DFT results

Q: What does r²SCAN+rVV10 give for Ga4GeBi2Se [I-42m]?
A: The density is 6.42 g cm⁻³, the E_hull (compound itself excluded from the hull) is 53 meV atom⁻¹, the cohesive energy Ec is 3.10 eV atom⁻¹ and the electronic DOS g(EF) is 0.01 per eV per atom.